Computed values

AuGd [Pmma] by DFT (r2SCAN) → density 12.40 g/cm³, E_hull (compound itself excluded from the hull) 37 meV/atom, atomisation energy per atom 4.57 eV atom⁻¹, N(EF) 0.54 per eV per atom
RbLi2AuSi4 [Pmmn] by r2SCAN+rVV10 → net magnetic moment μ 0.00 Bohr magnetons per atom
CrO₃H₃ [P31m] by DFT (PBE) → largest site-resolved magnetic moment 2.43 μB, Js 0.60 T, energy of the lowest non-ferromagnetic order relative to the ferromagnetic state 0.0 meV per magnetic atom
NaBa₂InO₆ [C2] by DFT (r2SCAN) → density 5.56 g/cm³, E_hull (compound itself excluded from the hull) 132 meV/atom, atomisation energy per atom 4.33 eV atom⁻¹
Y2ZnO2Cl4 [P-4m2] by r2SCAN+rVV10 → net magnetic moment μ 0.00 Bohr magnetons per atom
CrCs₂F₆ [Fm-3m] by r2SCAN+U → F₂ release energy 3.92 eV per molecule, relative mass loss Δm/m0 for the first F₂ release step 4.4 %
MgCu4Sn-type Ni₄MgLa by DFT (r2SCAN) (remark: the magnetic order is undecided) → net magnetic moment μ 0.12 Bohr magnetons per atom
Ga₂Hg₃S₂Cl₈ [P-3m1] by DFT (PBE) → E_form -0.85 eV atom⁻¹
VFeCuO₅ [P-1] by DFT (r2SCAN) → calculated minimum direct energy gap 0.64 eV
Cu₃Mg₂Si [R-3m] by DFT (PBE) → E_form -0.22 eV atom⁻¹
Cs2NaSbF6 [P4/nmm] by hybrid DFT (HSE06) → calculated minimum direct energy gap 6.16 eV
Fe₂NaO₃ [P-3m1] by DFT (r2SCAN) → E_form -1.61 eV atom⁻¹
NaLaNi2O6 [P3m1] by DFT (r2SCAN) → cell volume per atom 11.6 Å³/atom
Re₂MgSr₄O₁₂ [R-3m] by DFT (r2SCAN) → net magnetic moment μ 0.00 Bohr magnetons per atom
KCuFe2O4 [P21], transition: Néel by PBE force theorem → Curie–Weiss temperature from the magnetic force theorem -2076 K, magnon bandwidth from the magnetic force theorem 356 meV, magnon speed vm (force theorem) 125.2 km/s
RbNbF6 [Fm-3m] by DFT (r2SCAN) → cell volume per atom 26.3 Å³/atom